Computed values

Calculations on the (101̄1) surface of trigonal Li₂ZrF₆ (12.6 Å film) with r2SCAN yield an EA of 3.18 eV.